## B1 MgO with 8 substitutional Be on the Mg sublattice per 16-formula-unit supercell, one quasi-random cell, stress-free
PBEsol results
remark: not checked against measurements; the rock-salt cell is probably only metastable; the rock-salt cell is far from its ideal form
energy with respect to 0.5 rock-salt MgO + 0.5 wurtzite BeO: 355.4 meV per formula unit